Simulation summary

At the r2SCAN level, Zr₂Rh (Fd3̄m) shows a density of 7.85 g/cm³, an energy above competing phases of 21 meV/atom, a cohesive energy of 6.18 eV/atom and a states at Fermi level of 1.04 per eV per atom.
According to G₀W₀@HSE06, CrSnF₄ (I4/mcm) (start: HSE06) has a band gap by G0W0 from HSE06 of 4.49 eV, a least direct gap within one spin by G0W0 from HSE06 of 4.79 eV, a splitting of the conduction edge between the spins by G0W0 from HSE06 of 0.31 eV and a splitting of the valence edge between the spins by G0W0 from HSE06 of 0.97 eV.
At the r2SCAN level, Cs₂AgAs (Cmcm) shows a density of 5.04 g/cm³, an energy above competing phases of -44 meV/atom and a cohesive energy of 2.26 eV/atom.
At the r2SCAN level, Fe7Co4Si5 (Amm2) shows a volume of 10.6 Å³ per atom.
According to r2SCAN, Ca4OCl6 (P63mc) has a net magnetic moment of 0.00 μB per atom.
At the r2SCAN level, MnGe (P2₁3) shows a volume of 14.3 Å³ per atom.
At the r2SCAN level, LiGaH₄ (Cc) shows a density of 1.56 g/cm³, an energy above competing phases of 25 meV/atom and a cohesive energy of 2.43 eV/atom.
According to r2SCAN+rVV10, CdHfN₂ (P3m1) has a computed band gap of 1.46 eV.
According to r2SCAN+rVV10, MnSbS₂Cl (Pnma) has a spin polarisation of a current along its best direction of 0.0 %, a largest altermagnetic splitting of 0.00 eV, a mean altermagnetic splitting of 0.000 eV and a lead of the best altermagnetic order over the best other of -7.0 meV per magnetic atom.
According to PBE, LiLuO₂ (R3̄m) has a formation energy of -2.84 eV per atom.
At the r2SCAN level, PmMg₉Zn₆Bi₁₁ (P1) shows a formation energy of -0.18 eV per atom.
At the r2SCAN level, ThNBr (P4/nmm) (NM calculation) shows a bulk modulus of 36 GPa.